- InB2N3 (space group Amm2): rev-vdW-DF2 (remark: doubtful: the gap is so narrow that the bands may be inverted) mean electron effective mass 0.37 electron masses
- AlYN2 (space group P4/mmm): AM05 mean electron effective mass 0.09 electron masses
- GaSc2N3 (space group C2/m), under uniaxial strain of -3% in the [100] direction: GLLB-SC (remark: doubtful) mean electron effective mass 0.44 electron masses
- Al2PAs (space group P-4m2): PW91 (remark: doubtful) mean electron effective mass 0.33 electron masses
- rutile-type calcium chloride, at a pressure of 1.5 GPa: PBEsol mean electron effective mass 0.88 electron masses
- LuYSi2O7 (space group C2/m): BLYP mean electron effective mass 0.51 electron masses
- Ge2STe (space group Pm), +1.6% biaxial strain in the (100) plane, other dimensions held: PBE mean electron effective mass 0.27 electron masses
- KRb2AsF6 (space group Fm-3m), [001]–[110] shear strain: +2.25%: MS2 (remark: doubtful) mean electron effective mass 1.27 electron masses